## amorphous InGaZnO4 quenched at 270 K/ps, O atom (bonded to 2 In, 1 Ga and 1 Zn; to 2 In and 1 Ga without the defect; 3.02 Å from the defect) at an O vacancy holding one H (charge -1; as H on metal; the missing O was bonded to 2 In and 1 Ga; nearest metals Zn at 1.5 Å, In at 1.9 Å, Zn at 2.1 Å, Zn at 2.6 Å and Ga at 3.0 Å)
DFT-r2SCAN results
remark: not checked against measurements; a learned potential made the glass; metals trap two of the electrons, and in HSE06 such forms are almost never as stable as charge +1; includes a lasting rearrangement of the glass; without the cell's charged background, about 0.2 eV higher per unit of positive charge; with the core hole its sign may differ
initial-state O 1s binding-energy shift (relative to its element's mean in the defect-free film): 0.03 eV
initial-state O 1s binding-energy shift (relative to the same atom without the defect): 0.29 eV